Calculated properties

1. HfSiO4 [I41/amd], Al on Si's site next to Si on Hf's site, charge -2, spin 1/2, about C1 symmetry, nucleus: O with 1 Si at 1.59 Å and 1 Hf at 2.07 Å, 2.75 Å from the atom with the most spin: r2SCAN on HSE06 geometries quadrupole coupling eQVzz/h of ¹⁷O -2.57 MHz, net spin on the atom (in its Voronoi cell) 0.048 electrons
2. corundum (alumina), substitutional silver on the aluminum site (Ag_Al), charge 0, spin 1, about C3 symmetry, nucleus: O with 4 Al at 1.84 to 2.00 Å, 4.2 Å from the atom with the most spin, mean of 3 alike: r2SCAN on HSE06 geometries quadrupole coupling eQVzz/h of ¹⁷O 2.08 MHz, net spin on the atom (in its Voronoi cell) 0.015 electrons
3. polar orthorhombic hafnium oxide [Pca2₁, no. 29], scandium–fluorine defect pair (Sc_Hf–F_O), charge +1, spin 1/2, on the O site with 3 Hf at a mean 2.10 Å, about C1 symmetry, nucleus: O with 3 Hf at 2.06 to 2.14 Å, 2.67 Å from the atom with the most spin: r2SCAN on HSE06 geometries (remark: a lower, rearranged state exists; the electron may be partly the host's own) quadrupole coupling eQVzz/h of ¹⁷O 0.87 MHz, net spin on the atom (in its Voronoi cell) 0.058 electrons